Calculated properties

| compound | symmetry | system | theory | remark | result |
|---|---|---|---|---|---|
| monoclinic HfO2 | P21/c | Bi on Hf's site, in its lowest form at each charge | r2SCAN meta-GGA | not checked against measurements | transition level ε(+/-) measured from the VBM 1.35 eV; shift per unit pressure of the (+1/-1) defect level measured from the valence band edge, E<sub>T</sub> − E<sub>V</sub> 30 meV/GPa; ∂(E<sub>CBM</sub> − ε(+1/-1))/∂P -25 meV/GPa |
| an extra Na atom in amorphous SiO2 of low density | - | mean over cells' lowest sites | r2SCAN meta-GGA | not checked against measurements; the glass is a bond-switching model; charge or spin leaves the guest in some cells | transition level ε(+/0) measured from the VBM 5.63 eV |
| 3C-SiC | F-43m | Fe on Si's site, in its lowest form at each charge | r2SCAN meta-GGA | not checked against measurements | transition level ε(0/-) measured from the VBM 0.93 eV; shift per unit pressure of the (0/-1) defect level measured from the valence band edge, E<sub>T</sub> − E<sub>V</sub> 10 meV/GPa; ∂(E<sub>CBM</sub> − ε(0/-1))/∂P -13 meV/GPa |
| Si2N2O | Cmc21 | Cr on Si's site, in its lowest form at each charge | r2SCAN meta-GGA | not checked against measurements | transition level ε(-/2-) measured from the VBM 4.65 eV; shift per unit pressure of the (-1/-2) defect level measured from the valence band edge, E<sub>T</sub> − E<sub>V</sub> 32 meV/GPa; ∂(E<sub>CBM</sub> − ε(-1/-2))/∂P 35 meV/GPa |